Simulation summary

formula & space group & functional & DOS within ~0.2 eV of E_F [states/eV per atom] \\
\hline
tetragonal PtCu & P4mm, #99 & DFT-LDA & 0.753 \\